formula; space group; case; functional; remark; result
cubic yttrium oxide; -; Sb_Y, Y site surrounded by 6 O atoms averaging 2.28 Å away, m_tot(q = -2) = 0 μB, m_tot(q = -3) = 1 μB; HISS; "it has rearranged away from the named sites; one charge is never the lowest (negative U); such values missed their lab check"; E_opt (vertical), electron photoionization to the conduction band from charge -3 2.39 eV
wurtzite AlN; P63mc; interstitial Al, net spin 0 μB at charge +1 and 1 μB at charge 0; r2SCAN; such energies were too low in their lab check; "E_opt (vertical), electron photoionization to the conduction band from charge 0 1.42 eV; vertical photoluminescence energy for hole capture at charge 0 3.49 eV"
hafnium oxide (HfO2); Pca21; Zr_Hf, N↑ − N↓ equivalent to 0 μB at q = 0 and 1 μB at q = -1; HSE06; such energies were too low in their lab check; "E_opt (vertical), electron photoionization to the conduction band from charge -1 1.41 eV; vertical photoluminescence energy for hole capture at charge -1 4.68 eV"
4H-SiC; P63mc; C on Si's site next to a vacancy of Si, on the hexagonal site of Si and the quasi-cubic site of Si, net spin 2 μB at charge -2 and 1 μB at charge -3; r2SCAN; "the spin is unsure; such energies were too low in their lab check"; "E_opt (vertical), electron photoionization to the conduction band from charge -3 0.45 eV; vertical photoluminescence energy for hole capture at charge -3 2.16 eV"
c-silicon; -; (O_i + Zn_Si) complex, spin state with total moment 0 μB for defect charge 0 and 1 μB for defect charge -1, metastable form of the defect at charge 0; r2SCAN; such energies were too low in their lab check; "E_opt (vertical), electron photoionization to the conduction band from charge -1 0.55 eV; vertical photoluminescence energy for hole capture at charge -1 0.22 eV; vertical absorption energy for exciting a valence band electron to the defect at charge 0 0.73 eV"
baddeleyite (zirconia); -; Tc_Zr, N↑ − N↓ equivalent to 2 μB at q = -1 and 1 μB at q = -2; HISS; "the spin is unsure; such values missed their lab check"; E_opt (vertical), electron photoionization to the conduction band from charge -2 1.65 eV